Simulation summary

α-cristobalite SiO2(101) with 4.9 Cl per nm², reaction Cl* + SiMe3(NMe2) → NMe2* + SiMe3Cl (SiMe3(NMe2) = (dimethylamino)trimethylsilane), 1.63 nm² cell, gas at 10 Pa by transition-state theory on ωB97M-V//r2SCAN+rVV10 (remark: r2SCAN+rVV10 missed its lab check on sticking probabilities) => log10 of the net rate per site in s⁻¹, ignoring competing reactions (150 °C) -18.3, log10 of the net rate per site in s⁻¹, ignoring competing reactions (250 °C) -15.4, log10 of the net rate per site in s⁻¹, ignoring competing reactions (350 °C) -13.5, log10 of the net rate per site in s⁻¹, ignoring competing reactions (450 °C) -12.0